First-principles data

formula, symmetry, theory, result
Pt3Ge, I4/mcm, r2SCAN meta-GGA, mass density 17.88 g/cm³; energy above the convex hull of competing phases 13 meV atom⁻¹; crystal binding energy relative to isolated atoms 5.54 eV per atom; DOS(E_F) 0.17 per eV per atom
HfSe5, Cmcm, r2SCAN+D4, mass density 6.02 g/cm³; energy above the convex hull of competing phases 27 meV atom⁻¹; DOS(E_F) 0.00 per eV per atom